Computed values

Task: estimate the r2SCAN+rVV10//rev-vdW-DF2 result for the elementary step Ir(CH3C(CH2)CH3)F5* → IrF5* + CH3C(CH2)CH3* over Al–Ir-terminated IrAl(110) (remark: the same calculation in rev-vdW-DF2 missed its lab check; the path may rise further; only an estimate, as no saddle converged).
Answer: activation barrier relative to the adsorbed reactant 0.21 eV

Q: What does r2SCAN with semicore states give for an O atom (bonded to 1 In and 2 Ga at 1.86 to 2.07 Å) in In-Ga-Zn oxide (amorphous, 3:2:1 metal atomic ratio) (defect-free, quenched sample 2) (remark: such values missed their lab check; a learned potential made the glass)?
A: The electric quadrupole coupling constant C_Q of the O-17 nucleus is 6.31 MHz.

Q: What does r2SCAN+rVV10//rev-vdW-DF2 give for N(CH3)3 on the mixed aluminum/scandium-terminated Al3Sc (111) surface (remark: the same calculation in rev-vdW-DF2 missed its lab check on binding energies)?
A: The harmonic-oscillator adsorption free energy at 10 Pa, 200 °C is 0.16 eV, the harmonic-oscillator adsorption free energy at 10 Pa, 300 °C is 0.41 eV and the harmonic-oscillator adsorption free energy at 10 Pa, 400 °C is 0.65 eV.

Q: What does rev-vdW-DF2 give for the reaction HI* + Cl* → HCl* + I* on Ru(0001) precovered with 7.9 Cl per nm² (1.02 nm² cell) (remark: this method missed its lab check on clean surfaces' barriers; an adsorbed state may be short-lived; the barrier may be too high, as the path starts above the reactants' lowest state)?
A: The activation barrier from reactants adsorbed at infinite separation is 0.80 eV.

Q: What does r2SCAN+rVV10 give for a C atom (in C4H9S; bonded to 3 H and C) of reacted BuSH (split into C4H9S (on Mo) and H (on Mo)) on adsorbate-free Mo(110) (coverage 0.89 per nm²) (remark: other products may be lower)?
A: The shortest C–H bond length is 1.09 Å, the largest bond length d(C–H) is 1.10 Å, the C–C bond length is 1.52 Å and the height h above the top non-H atom of the adsorbate-free slab is 4.1 Å.

Q: What does PBEsol on HSE06 geometries give for Ti_Hf in monoclinic hafnium oxide in P21/c, no. 14 (charge -2, spin 1, about C1 symmetry, nucleus: O with 3 Hf at 2.09 to 2.18 Å and 1 Ti at 2.29 Å, 2.29 Å from the atom with the most spin)?
A: The ¹⁷O A_iso is 2.02 MHz, the uniaxial hyperfine constant b of the oxygen-17 nucleus (A∥ = a + 2b) is 0.61 MHz, the electric quadrupole interaction constant eQV_zz/h of O-17 is -0.83 MHz and the spin-up minus spin-down electron count in the atom's Voronoi cell is 0.030 electrons.

Task: estimate the transition-state theory on rev-vdW-DF2//r2SCAN+rVV10 result for the reaction O-H* + Hf(NO3)4 → O-Hf(NO3)3* + HNO3 on SiOCH model surface of methylated a-SiO2 (2.8 Si-CH3/nm², 1.4 OH/nm²) (1.45 nm² cell, gas at 10 Pa) (remark: this method missed its lab check on sticking probabilities; one patch of a glass that a learned potential made; the saddle covers only an earlier part of the step; the slab may have a lower form).
Answer: activation energy of the reaction from the adsorbed state, from the local Arrhenius slope at 250 °C 0.38 eV, log10 of the rate constant from the adsorbed state in s⁻¹ at 250 °C 9.0 and lg of the reactive collision probability at the surface at 250 °C -3.5

Q: What does rev-vdW-DF2 give for flake-C13 adsorbed on Ir(111) (flake-C13: three fused rings of six bare carbon atoms, around one that they share)?
A: The closest C(ads)–Ir(surf) contact is 1.99 Å and the longest C–C bond in the adsorbed species is 1.50 Å.

Task: estimate the r²SCAN result for interstitial W in tetragonal PbTiO3 in P4mm (remark: the spin is unsure; a lower state may be missing; the guest may have taken a host atom's site).
Answer: unpaired-spin count for q = +6 0.0, unpaired-spin count for q = +5 1 and unpaired-spin count for q = +3 1

Task: estimate the r2SCAN+rVV10 result for layered h-Al0.67Sc0.33N (constrained flat) doped with 2.08 cat.% Mg and with O on 2.08% of the anion sites (stress-free, one quasi-random Al31Sc16MgN47O cell).
Answer: V per cation 21.86 Å3 and c/a ratio 1.248

Q: What does HSE06 on r2SCAN geometries give for an O atom (bonded to 2 In and 1 Ga at 1.85 to 2.09 Å) in In-Ga-Zn oxide (amorphous, 2:1:1 metal atomic ratio) (defect-free, quenched sample 7) (remark: such values missed their lab check; a learned potential made the glass)?
A: The electric quadrupole coupling constant C_Q of the O-17 nucleus is 4.88 MHz.

Task: estimate the harmonic transition-state theory on r2SCAN+rVV10//rev-vdW-DF2 result for the reaction C2* → 2 C* on Si-terminated C49-TiSi2(021) (axes a < c < b) (remark: the same calculation in rev-vdW-DF2 missed its lab check on barriers).
Answer: lg(k_fwd/s⁻¹) at 200 °C 3.3, lg(k_fwd/s⁻¹) at 300 °C 5.1, lg(k_fwd/s⁻¹) at 400 °C 6.4 and log10 of the reverse rate constant in s⁻¹ at 300 °C, per site at unit coverages -3.9

Q: What does transition-state theory on HSE06-D3(BJ)//r2SCAN+rVV10 give for the reaction O-H* + Mo(NtBu)2(NMe2)2 → O-Mo(NtBu)2(NMe2)* + HNMe2 (Mo(NtBu)2(NMe2)2 = bis(tert-butylimido)bis(dimethylamido)molybdenum) at a full inhibitor layer of bis(dimethylamino)dimethylsilane (bound by SiMe2(NMe2)2 + H* → SiC4H12N* + C2H7N; 1.8 per nm²) on amorphous Al2O3 surface bearing 7.2 OH groups per nm² (1.11 nm² cell, gas at 10 Pa) (remark: not checked against measurements; an unconfirmed saddle; one patch of a glass that a learned potential made; the slab has a lower form; with estimated vibrations)?
A: The lg(k_rev/s⁻¹), T = 250 °C is 9.9 and the lg of the reactive collision probability at the surface at 250 °C is -15.7.

Q: What does B2GP-PLYP-D3(BJ)//ωB97X-D3(BJ) give for the gas-phase electron-impact dissociative ionization HSCH2CH2SH + e⁻ → H⁺ + HSCH2CH2S + 2e⁻ (parent molecule: 1,2-ethanedithiol) (remark: not checked against measurements)?
A: The thermochemical threshold at 0 K is 17.15 eV.

Task: estimate the PBE0-D3(BJ)//ωB97X-D3(BJ) result for formation of rearranged Co(SiCl3)(CO)⁺ from Co(SiCl3)(CO)2 by electron impact in the gas phase (other products: CO + 2e⁻) (remark: not checked against measurements; a ground state's spin is unsure).
Answer: thermochemical threshold at 0 K 8.55 eV

Q: What does HSE06 give for Co on S's site in free-standing monolayer 2H-MoS2?
A: The stable charge state at midgap Fermi level is 0.00 e, the largest stable q (signed) is 1 e and the q_min (stable charge states) is -1 e.